## Ba2TaMnO6 [#225]
DFT-r2SCAN results
remark: not the ground state
density: 7.577 g cm⁻³
average nearest-neighbour interatomic distance: 2.176 Å
cell parameter a: 8.101 Å
Ta-site bond length averaged over the 6 nearest neighbours: 1.997 Å

## BaAu4ZnIn [I-4m2]
GAM results
formation enthalpy: -0.26 eV per atom